Computed values

* CaPbSe2 (P4/mmm): r2SCAN+rVV10 minimum Ca–Se interatomic distance 3.02 Å, minimum Pb–Se interatomic distance 3.02 Å
* Ba2MnTaO6 (Pnma): r2SCAN+U minimum Ta–O interatomic distance 1.93 Å, minimum Mn–O interatomic distance 1.96 Å, minimum Ba–O interatomic distance 2.78 Å
* RhGeF6 (P-1): r²SCAN minimum Ge–F interatomic distance 1.76 Å, minimum Rh–F interatomic distance 2.05 Å
* Sr8Co4Fe4O23 (Imm2): r2SCAN+U minimum Co–O interatomic distance 1.83 Å, minimum Fe–O interatomic distance 1.89 Å, minimum Sr–O interatomic distance 2.60 Å
* TiNb6Au (Amm2): r²SCAN minimum Ti–Nb interatomic distance 2.78 Å, Nb–Nb nearest-neighbor distance 2.80 Å, minimum Ti–Au interatomic distance 2.82 Å
* MgPt2Zn2 (C2/m): r²SCAN Zn–Zn nearest-neighbor distance 2.53 Å, minimum Pt–Zn interatomic distance 2.63 Å, minimum Mg–Pt interatomic distance 2.67 Å
* Sc2MgAl (Fm-3m): r²SCAN minimum Sc–Al interatomic distance 3.00 Å, minimum Sc–Mg interatomic distance 3.00 Å
* RbPbCuCl5 (C2/c): r2SCAN+U+rVV10 minimum Cu–Cl interatomic distance 2.26 Å, minimum Pb–Cl interatomic distance 2.77 Å, minimum Rb–Cl interatomic distance 3.16 Å
* C12H10N4O3 (P-1): r2SCAN+rVV10 minimum H–N interatomic distance 1.03 Å, minimum C–H interatomic distance 1.08 Å, minimum O–N interatomic distance 1.23 Å, minimum C–O interatomic distance 1.24 Å, minimum C–N interatomic distance 1.33 Å
* MnRuPtZn (F-43m): r²SCAN minimum Mn–Pt interatomic distance 2.62 Å, minimum Ru–Zn interatomic distance 2.62 Å
* CaAlGe (Pnma): r²SCAN minimum Al–Ge interatomic distance 2.59 Å, minimum Ca–Ge interatomic distance 3.04 Å
* Sr14Al8As3 (R-3): r²SCAN Al–Al nearest-neighbor distance 2.66 Å, minimum Sr–As interatomic distance 3.21 Å, minimum Sr–Al interatomic distance 3.31 Å